Simulation summary

DFT-PBEsol run on Ir2ZnGa [P4/mmm] finished: density of states within about 0.2 eV of the Fermi level = 0.214 states/eV per atom, mean Fermi velocity = 10.04 10⁵ m/s, shear modulus (Hill average) = 107.0 GPa, Young's modulus (Hill average) = 280.0 GPa, elastic constant C11 = 367.9 GPa, elastic constant C12 = 185.2 GPa
hybrid DFT (HSE06) run on PdPtAuCu2 [No. 8], at 5 GPa finished: density of states within about 0.2 eV of the Fermi level = 0.255 states/eV per atom
optB88-vdW run on Ga3AsBi2 [I-4m2] finished: density of states within about 0.2 eV of the Fermi level = 0.108 states/eV per atom
rSCAN run on BaMg2Ag2 [No. 139] finished: density of states within about 0.2 eV of the Fermi level = 0.523 states/eV per atom
MS1 run on BaPt2In [No. 166] finished: density of states within about 0.2 eV of the Fermi level = 0.388 states/eV per atom, mean Fermi velocity = 5.655 10⁵ m/s
hybrid DFT (HSE06) run on Pb2Hg2SeTe3 [R-3m], on the lattice of Pb2Sn2SeTe3 (remark: doubtful) finished: density of states within about 0.2 eV of the Fermi level = 0.184 states/eV per atom
hybrid DFT (HSE06) run on InAuSb2 [P-4m2], on the lattice of InGaSb2 finished: density of states within about 0.2 eV of the Fermi level = 0.467 states/eV per atom
hybrid DFT (HSE06) run on Sr2IrGa [No. 160] finished: density of states within about 0.2 eV of the Fermi level = 0.575 states/eV per atom